First-principles data

[DFT-r2SCAN] MgCuNiAl intermetallic [F4̄3m], in the MgPtNiAl lattice: net spin moment = 0.00 μB/atom
[AM05] TaMnRu₂ intermetallic [P4/mmm]: net spin moment = 0.96 μB/atom
[HISS] vanadium(IV) sulfide (VS₂) [R3m], uniaxial strain ∥ [11̄00]: -3.6%: net spin moment = 0.33 μB/atom
[DFT-PBEsol] iron copper oxide FeCuO [P4/nmm] (remark: not the ground state; doubtful): net spin moment = 1.03 μB/atom
[DD-r²SCANH] MnK₂Cl₄Br₂ [I4/mmm], (001) biaxial strain, ε = +2.4%: net spin moment = 0.33 μB/atom
[DFT (LDA)] Cu₂Co₂PtNi intermetallic [P4/mmm], biaxially strained by +1% in the (001) plane, cell otherwise fixed: net spin moment = 0.66 μB/atom
[vdW-DF2] strontium hafnium cobalt arsenide SrHfCoAs₂ [I4̄m2]: net spin moment = 0.20 μB/atom
[PBEsol+SOC] Co₂AgAl₂ intermetallic [Cm]: net spin moment = 0.32 μB/atom